Simulation summary

## CdF2(111), reaction Cd* + 2 F* + HCOOH(g) → Cd vacancy + CdF(HCOO)(g) + HF(g) at a top Cd atom (originally bonded to 7 F), 1.50 nm² cell
HSE06-D3(BJ)//r2SCAN+rVV10 results
remark: r2SCAN+rVV10 missed its lab check on which materials etch
ΔE_overall per atom removed: 3.88 eV

## bare ZrN(100), ordered monolayer of the amine C18H39N (R-NH2 → RNH2*, R = octadecyl), 3.18 molecules per nm², 1 per cell
optB88-vdW on rev-vdW-DF2 geometries results
remark: this kind of calculation missed its lab check; such changes were mostly too negative; noisy by about 0.05 eV; its size may be too small, as electrons can leak through the layer
ΔΦ: -1.06 eV

## carbon [No. 227], aluminum replacing carbon at the Shockley partial of 90° character, Burgers vector 1/6⟨112⟩, line along ⟨110⟩, glide plane (111), core structure: glide set, with the double-period reconstruction, one defect per 10.1 Å of line
r²SCAN results
d_NN(Al), bulk, q = -1: 1.77 Å
Löwdin atomic charge on Al in the bulk (q = -1): 1.05 e

## a-InGaZnO (In:Ga:Zn = 2:1:2), O atom (bonded to 2 In, 1 Ga and 1 Zn; 2.88 Å from the defect) at an O vacancy (charge +2; the missing O was bonded to 2 In, 1 Ga and 1 Zn; nearest metals Ga at 1.6 Å, Zn at 1.9 Å, In at 2.5 Å, In at 2.7 Å and In at 3.3 Å)
r²SCAN results
remark: such values missed their lab check; a learned potential made the glass; includes a lasting rearrangement of the glass
¹⁷O QCC (C_Q): -3.15 MHz
electric field gradient asymmetry parameter: 0.35

## fluorine at the commensurate interface between Cu(111) and the Ta-terminated (0001) surface of trigonal Ta2N, 0.72 nm² of interface per solute atom, surface cell ratio 13:9, relative rotation 13.9°, residual Ta2N strain -1.2% / -1.2%
r²SCAN results
remark: not checked against measurements; an idealized interface, with no sites tried inside the Ta2N; the conductor would break within itself first
solute free-surface segregation energy, Cu fracture surface vs bulk Cu substitutional site (negative if favourable): -2.44 eV

## bare Cu2O(111) surface, F atom (bonded to C; one of 6 alike) of intact adsorbed hexafluoroacetylacetone (enol), θ = 0.81 nm⁻²
r2SCAN+rVV10 results
remark: another termination may be more stable; the surface is metastable, as it has a lower form; includes a rearrangement of the slab; at best metastable, as a reacted form is lower
F-C bond distance: 1.36 Å
height h above the top non-H atom of the adsorbate-free slab: 1.7 Å

## a-InGaZnO (In:Ga:Zn = 1:1:2), O atom (bonded to 1 Ga and 2 Zn; 3.21 Å from the defect) at an O vacancy holding one H (charge +1; as H on metal; the missing O was bonded to 2 Ga and 1 Zn; nearest metals Ga at 1.8 Å, Zn at 2.2 Å, Ga at 2.9 Å, Zn at 3.1 Å and Zn at 3.2 Å)
LAK on r2SCAN geometries results
remark: such values missed their lab check; a learned potential made the glass; includes a lasting rearrangement of the glass
¹⁷O QCC (C_Q): 4.07 MHz

## H2O* → OH* + H* on Mo(110) precovered with 8.9 Cl/nm², A = 1.12 nm²
RPBE//rev-vdW-DF2 results
remark: not checked against measurements; the layer rearranges into a higher form than its reference, and a lower one may exist
ΔE_rxn (species adsorbed separately): 0.00 eV

## a-InGaZnO (In:Ga:Zn = 5:1:6), O atom (bonded to 1 In, 1 Ga and 2 Zn; 3.51 Å from the defect) at interstitial H (charge -1; as a hydroxyl; nearest metals Zn at 2.6 Å, In at 2.7 Å, Ga at 2.8 Å, In at 2.9 Å and In at 2.9 Å)
LAK on r2SCAN geometries results
remark: such values missed their lab check; a learned potential made the glass; it may ionize in a larger cell; metals trap two of the electrons, and in HSE06 such forms are almost never as stable as charge +1
¹⁷O QCC (C_Q): -4.72 MHz

## S-doped In2O3 (Ia-3, 9.5×10²⁰ cm⁻³, 2.08% of O sites substituted), neutral dopants in a periodic supercell, undoped r2SCAN lattice parameters, without SOC
r²SCAN results
remark: not checked against measurements
shift of the lowest VBM sublevel (doped − undoped): -0.082 eV
VBM spectral weight (lowest split component): 18 %
E_v(doped) − E_v(undoped) for the second-lowest sublevel of the split edge: 0.001 eV
Bloch spectral weight of the second level of the split VBM in order of increasing energy: 69 %

## product complex of the gas-phase silylation Mo(CH2CHCH2)Cp(CO)2 + SiH2Cl2 → Mo(SiHCl2)Cp(CO)2 + CH3CHCH2, S = 0
ωB97X-D3(BJ) results
hydrogen–carbon distance for the bond that the reaction forms: 1.10 Å
MBO(H–C) for the bond formed during the reaction: 0.96

## amorphous In-Zn oxide (In:Zn = 2:1), O atom (bonded to 3 In and 1 Zn at 1.98 to 2.26 Å), defect-free, quenched sample 3
LAK on r2SCAN geometries results
remark: such values missed their lab check; a learned potential made the glass
¹⁷O QCC (C_Q): 1.41 MHz

## distorted form of the adsorbate-free c-TaN(100) surface, surface Ta atom (bonded to 5 N, and to N of the adsorbate; level with the adsorbate-free surface's top heavy atom) beside adsorbed atomic N, θ = 0.65 nm⁻²
r2SCAN on r2SCAN+rVV10 geometries results
remark: the thin slab distorts; the surface is metastable, as it has a lower form; a bond of the surface opens
Bader atomic charge q(Ta) in the electronic ground state: 2.13 e
Ta Bader charge (core-hole state, incl. hole charge): 1.81 e

## NO adsorbed on bare MgO(100), coverage 0.71 per nm², intact
r2SCAN+rVV10 results
distortion energy of the surface on adsorption: 0.03 eV
adsorbate distortion energy: 0.01 eV
E_int between the deformed adsorbate and surface: -0.40 eV
non-local dispersion part of the adsorption energy: -0.10 eV
zero-point vibrational energy difference upon adsorption: 0.03 eV
highest normal-mode wavenumber of the adsorbate in the harmonic approximation: 1838 cm^-1

## the reaction SiH2I2* → SiH2I* + I* on Si-terminated Mo3Si(110) precovered with 8.9 Si per nm², 1.35 nm² cell
optB88-vdW//rev-vdW-DF2 results
remark: the same calculation in rev-vdW-DF2 missed its lab check on clean surfaces' barriers; DFT didn't follow the whole path; it binds differently on the clean surface
transition-state energy relative to that on the clean surface, both referenced to the gas phase: 1.18 eV

## cubic boron arsenide [No. 216], Ti substitutional on B, lowest-energy configuration for each charge state
r²SCAN results
remark: not checked against measurements
Ω_rel at q = 0: 20.9 Å^3
min. slope of formation energy vs. (001) biaxial tensile strain across orientational variants of the defect, charge 0: -302 meV/%
biaxial strain coefficient of the defect formation energy ((001) plane, tensile positive), highest value over all orientations, charge state 0: -243 meV/%
minimum ∂E_form/∂ε over orientations, uniaxial tension along [110] with lateral relaxation, charge state 0: -148 meV/%
dE_f/dε for uniaxial stress ∥ [110] (ε > 0 in tension, q = 0, max. over orientations): -119 meV/%